Simulation summary

## K2NaSb (space group P63/mmc, hexagonal), (0001) surface plane
r²SCAN results
surface energy: 0.17 J/m²